C16H17CuNO4S (P-1) by r2SCAN+rVV10 → number of electrons in occupied 2p states per C atom 2.7, barycentre of the filled part of the C 2p band referenced to the valence band edge E_v -5.28 eV, number of electrons in occupied 2p states per O atom 4.7, barycentre of the filled part of the O 2p band referenced to the valence band edge E_v -4.29 eV, number of electrons in occupied 3p states per S atom 3.9, barycentre of the filled part of the S 3p band referenced to the valence band edge E_v -2.99 eV